Simulation summary

crystal & symmetry & case & method & total magnetic moment per atom [Bohr magnetons per atom] \\
\hline
CrRbTeO$_6$ & #149 & at 5 GPa & LAK & 0.11 \\